When a two-dimensional (2D) nanosheet of beta-GaS (2 layers) is calculated with LDA, the harmonic mean of the directional hole effective masses is 3.233 m₀. When a two-dimensional (2D) nanosheet of GaIn$_{5}$Se$_{5}$S [Cm, #8] (1 layer) is calculated with PBE+D3(BJ), the harmonic mean of the directional hole effective masses is 3.334 m₀. We ran PBE+D3 on In2Ga3AlAsP5 [P1] and found that its harmonic mean of the directional hole effective masses is 0.184 m₀. When Bi$_{4}$Te$_{3}$SSe$_{2}$ [Pm, #6] is calculated with PBE+D3(BJ), the harmonic mean of the directional hole effective masses is 0.143 m₀ and the mixing energy relative to Bi$_{2}$Te$_{2}$Se and Bi$_{2}$S$_{2}$Se in the P2/m structure is 18.82 meV/atom. When ordered Ba$_{0.75}$Sr$_{0.25}$O [Pm$\bar{3}$m, #221] is calculated with PBE, the harmonic mean of the directional hole effective masses is 0.979 m₀ and the Γ-point frequency of the computational cell's topmost phonon branch is 230.6 cm⁻¹. We ran LDA on a two-dimensional (2D) nanosheet of GaTeCl [Pnnm, #58] (2 layers) and found that its harmonic mean of the directional hole effective masses is 0.280 m₀. When TiHfPbSrO$_{6}$ [I$\bar{4}$, #82] is calculated with PBEsol (remark: doubtful), the harmonic mean of the directional hole effective masses is 1.114 m₀. When SnTiSrBaO$_{6}$ [F$\bar{4}$3m, #216] is calculated with LDA, the harmonic mean of the directional hole effective masses is 1.043 m₀, the G$_{H}$ is 108.4 GPa, the Young's modulus (Voigt–Reuss–Hill average) is 271.4 GPa and the Γ-point frequency of the computational cell's topmost phonon branch is 804.7 cm⁻¹. When LiNaH$_{4}$O$_{2}$Cl$_{2}$ [Cmcm, #63] is calculated with PBE (remark: doubtful), the harmonic mean of the directional hole effective masses is 2.175 m₀. When ordered Zn$_{0.75}$Cd$_{0.25}$O [P$\bar{4}$3m, #215] is calculated with r2SCAN, the harmonic mean of the directional hole effective masses is 0.401 m₀, the G$_{H}$ is 31.51 GPa, the Young's modulus (Voigt–Reuss–Hill average) is 87.83 GPa, the Γ-point frequency of the computational cell's topmost phonon branch is 526.0 cm⁻¹, the mixing energy relative to ZnO and CdO in the F$\bar{4}$3m structure is 23.44 meV/atom and the Hill-averaged Poisson ratio is 0.394. When PtSnS$_{4}$ [Imma, #74] is calculated with LDA, the harmonic mean of the directional hole effective masses is 0.623 m₀. When Sn$_{3}$GeSi$_{8}$ [P1, #1] is calculated with r2SCAN, the harmonic mean of the directional hole effective masses is 0.162 m₀. When a sheet of Bi2Te2Se [R-3m] (2 layers) is calculated with PBE+D4, the harmonic mean of the directional hole effective masses is 0.284 m₀. When Sn$_{2}$GeS$_{2}$Se$_{4}$ [Cm, #8] is calculated with r²SCAN+D3(BJ) (remark: doubtful), the harmonic mean of the directional hole effective masses is 1.802 m₀. When InBiSe$_{3}$ [C2/m, #12] is calculated with LDA (remark: doubtful), the harmonic mean of the directional hole effective masses is 0.572 m₀. When Ga2Al2SbAs3 [Fmm2] is calculated with PBEsol+D3(BJ), the harmonic mean of the directional hole effective masses is 0.106 m₀. When a two-dimensional (2D) nanosheet of ordered In$_{0.5}$Ga$_{0.5}$S [P6$_{3}$mc, #186] (4 layers) is calculated with rVV10, the harmonic mean of the directional hole effective masses is 2.445 m₀. We ran r2SCAN on Cs$_{2}$TeBr$_{5}$Cl [I4mm, #107] and found that its harmonic mean of the directional hole effective masses is 1.393 m₀. When Cd4ZnS3Se2 [Imm2] is calculated with PBEsol, the harmonic mean of the directional hole effective masses is 0.250 m₀, the G$_{H}$ is 18.80 GPa, the Young's modulus (Voigt–Reuss–Hill average) is 51.04 GPa, the Hill-averaged Poisson ratio is 0.358 and the longitudinal sound velocity v$_{l}$ (polycrystalline) is 4.058 km s⁻¹. When TaGaCaSrO$_{6}$ [I$\bar{4}$, #82] is calculated with PBEsol (remark: doubtful), the harmonic mean of the directional hole effective masses is 2.013 m₀. When a two-dimensional (2D) nanosheet of MoTeSe [C2/m, #12] (1 layer) is calculated with GLLB-SC, the harmonic mean of the directional hole effective masses is 0.655 m₀. When Al$_{2}$GaIn$_{2}$N$_{5}$ [Cm, #8] is calculated with PBEsol, the harmonic mean of the directional hole effective masses is 0.927 m₀ and the mixing energy relative to Ga$_{3}$Al$_{2}$N$_{5}$ and In$_{3}$Al$_{2}$N$_{5}$ in the Cm structure is 9.543 meV/atom. We ran PBEsol on Zr$_{2}$BiNaO$_{6}$ [C2/m, #12] and found that its harmonic mean of the directional hole effective masses is 1.731 m₀. We ran PBEsol+D3(BJ) on a two-dimensional (2D) nanosheet of Tl$_{2}$O [R$\bar{3}$m, #166] (1 layer) and found that its harmonic mean of the directional hole effective masses is 0.195 m₀. We ran rev-vdW-DF2 on ordered WSe$_{0.5}$Te$_{1.5}$ [C2/m, #12] (remark: doubtful) and found that its harmonic mean of the directional hole effective masses is 1.633 m₀. We ran PBE+D3(BJ) on a two-dimensional (2D) nanosheet of ordered Hf$_{0.5}$Zr$_{0.5}$S$_{2}$ [P2/m, #10] (1 layer) and found that its harmonic mean of the directional hole effective masses is 0.254 m₀. When ZnLiPTe$_{3}$Se [P1, #1] is calculated with PBEsol (remark: doubtful: the cells may differ in a second way, such as a distortion that only some of them made, so their differences needn't come from the stated change), the harmonic mean of the directional hole effective masses is 0.309 m₀. We ran r2SCAN on Mg3BeO4 [Cm] (remark: doubtful) and found that its harmonic mean of the directional hole effective masses is 1.280 m₀. We ran vdW-DF-C09 on InAl$_{7}$P$_{3}$As$_{2}$Sb$_{3}$ [Pm, #6] and found that its harmonic mean of the directional hole effective masses is 0.230 m₀. When a two-dimensional (2D) nanosheet of SnPb$_{5}$O$_{6}$ [Pm, #6] (1 layer) is calculated with rVV10, the harmonic mean of the directional hole effective masses is 6.334 m₀. We ran LDA on a two-dimensional (2D) nanosheet of 4H-CdI$_{2}$ (2 layers) and found that its harmonic mean of the directional hole effective masses is 0.596 m₀. We ran PBEsol on GaAlZnSe$_{4}$ [I$\bar{4}$, #82] and found that its harmonic mean of the directional hole effective masses is 0.334 m₀, its G$_{H}$ is 25.80 GPa, its Young's modulus (Voigt–Reuss–Hill average) is 64.34 GPa, its elastic constant C$_{11}$ is 61.68 GPa, its elastic constant C$_{12}$ is 29.33 GPa and its elastic constant C$_{13}$ is 33.21 GPa.